Calculated properties

Compound  Symmetry  Case  Theory  Remark  Result
one Br atom on a suspended h-BN monolayer with a N-centred tetravacancy (the N and its three nearest neighbours removed)  -  at the transition state for passing through  RPBE-D3(0) on r2SCAN+rVV10 geometries  bonds of the sheet break open; the top is no saddle, but the path's highest minimum  net spin moment 1 μB; size of the largest atomic moment that opposes the main one (in its PAW sphere) 0.45 μB; size of the largest atomic moment (in its PAW sphere) 0.46 μB
RhAl  Pm-3m  Li migration by the vacancy mechanism, on Rh's site, paired with a vacancy of Rh  optB86b-vdW on r2SCAN geometries  the same calculation in r2SCAN missed its lab check; an upper bound  activation energy of diffusion at a fixed vacancy concentration 3.27 eV
bixbyite Sc2O3  -  F(O)–V(O) center, charge +1, atom: O with 4 Sc at 2.10 to 2.18 Å and 1 F at 2.71 Å, 2.6 Å from the defect  r2SCAN ΔSCF  such values missed their lab check  core-level O 1s binding-energy shift (relative to the perfect crystal) 0.34 eV; initial-state part of the O 1s shift (relative to the perfect crystal) 0.42 eV; final-state (screening) part of the O 1s shift (relative to the perfect crystal) -0.08 eV
equilibrium [La(SO4)(H2O)8]⁺ + SO4²⁻ ⇌ [La(SO4)2(H2O)7]⁻ + H2O in aqueous solution  -  ligand, in any protonation state: sulfate  ωB97M-V/SMD//B3LYP-D4 with 12 explicit outer waters  this method missed its lab check; the method's mean absolute error on like measurements is 2.5 log units  log10 of the binding constant at 25 °C 2.0; standard Gibbs energy of reaction at 25 °C -11.5 kJ/mol